Ca3Ni4Ge2 [C2/m] was studied in r2SCAN meta-GGA, where its maximum ρλ over the transport axes equals 80.7 ×10⁻¹⁶ Ω m².